Calculations on an O atom (bonded to 2 In and 1 Zn at 1.90 to 2.19 Å) in glassy InGaZnO4 (defect-free, quenched sample 2) with LAK on r2SCAN geometries (remark: such values missed their lab check; a learned potential made the glass) yield a ¹⁷O quadrupolar coupling constant C_Q of 3.60 MHz.